Relaxed structures from a DFT study of the recoil ejection of F from the surface of fluorinated monoclinic HfO2(001), with 7.6 bridging F per nm², then modified (O replaced by 2 F: 5.7 per nm²)

They can include metastable forms, forms that only their symmetry keeps from distorting, and reference structures, such as a clean host or a free molecule. Many lattices were held, and may come from another functional. Learned potentials proposed many of the starting structures, and made any amorphous part.

A slab (28 F, 32 Hf and 50 O atoms), relaxed in r2SCAN with the first 28 atoms held:
110
Lattice="10.179 0 0 0 10.3684 0 0 0 25.1" pbc="T T F"
F 4.031 1.17 2
F 9.121 1.17 2
F 4.032 6.354 2
F 9.121 6.354 2
O 4.256 3.743 2.235
O 9.346 3.743 2.235
O 4.256 8.927 2.235
O 9.346 8.927 2.235
F 1.398 0.967 2.609
F 6.487 0.967 2.609
F 1.398 6.151 2.609
F 6.488 6.151 2.609
Hf 3.034 4.912 3.149
Hf 8.123 4.912 3.149
Hf 3.034 10.096 3.149
Hf 8.123 10.096 3.149
Hf 0.001 2.387 3.374
Hf 5.09 2.387 3.374
Hf 0 7.572 3.374
Hf 5.09 7.572 3.374
O 1.676 3.53 3.748
O 6.765 3.53 3.748
O 1.676 8.714 3.748
O 6.765 8.714 3.748
O 3.606 1.24 4.466
O 8.695 1.24 4.466
O 3.606 6.424 4.466
O 8.695 6.424 4.466
O 4.036 3.886 4.755
O 9.125 3.886 4.755
O 4.037 9.082 4.77
O 9.127 9.082 4.77
O 0.83 1.625 5.287
O 5.919 1.625 5.287
O 0.84 6.821 5.285
O 5.93 6.821 5.285
Hf 2.457 2.77 5.641
Hf 7.546 2.77 5.641
Hf 2.452 7.991 5.666
Hf 7.542 7.991 5.666
Hf 4.721 0.208 6.127
Hf 9.81 0.208 6.127
Hf 4.729 5.396 6.085
Hf 9.819 5.396 6.085
O 1.3 4.235 6.411
O 6.39 4.235 6.411
O 1.321 9.48 6.426
O 6.41 9.48 6.426
O 3.155 1.335 7.064
O 8.245 1.335 7.064
O 3.131 6.505 7.053
O 8.22 6.505 7.053
O 3.622 3.843 7.306
O 8.711 3.843 7.306
O 3.622 9.036 7.335
O 8.711 9.036 7.335
O 0.345 6.003 7.938
O 5.434 6.003 7.938
O 0.39 0.908 8.018
O 5.479 0.908 8.018
Hf 2.067 4.977 8.28
Hf 7.157 4.977 8.28
Hf 2.071 10.131 8.353
Hf 7.161 10.131 8.353
Hf 4.28 2.428 8.633
Hf 9.369 2.428 8.633
Hf 4.244 7.516 8.677
Hf 9.334 7.516 8.677
O 0.96 8.482 8.863
O 6.049 8.482 8.863
O 0.957 3.425 9.052
O 6.047 3.425 9.052
O 2.853 1.312 9.665
O 7.943 1.312 9.665
O 2.697 6.439 9.681
O 7.787 6.439 9.681
O 3.283 3.948 9.898
O 8.372 3.948 9.898
O 3.258 9.059 9.919
O 8.348 9.059 9.919
O 0.014 6.757 10.476
O 5.104 6.757 10.476
F 0.847 10.156 10.541
F 5.937 10.156 10.541
F 4.995 1.904 10.754
F 10.085 1.904 10.754
Hf 1.55 8.056 10.826
Hf 6.64 8.056 10.826
Hf 1.86 2.825 10.851
Hf 6.95 2.825 10.852
Hf 3.905 5.499 11.44
Hf 8.995 5.499 11.44
Hf 4.026 0.016 11.521
Hf 9.115 0.016 11.521
F 0.469 4.21 11.493
F 5.559 4.21 11.493
F 2.526 1.383 12.121
F 7.615 1.383 12.122
F 2.328 6.655 12.118
F 7.418 6.655 12.118
F 5.042 8.657 12.081
F 10.132 8.657 12.08
F 2.81 3.906 12.315
F 7.899 3.906 12.315
F 2.549 9.232 12.309
F 7.638 9.232 12.309
F 4.865 0.667 13.076
F 9.954 0.667 13.076
F 4.604 5.943 13.128
F 9.694 5.943 13.128
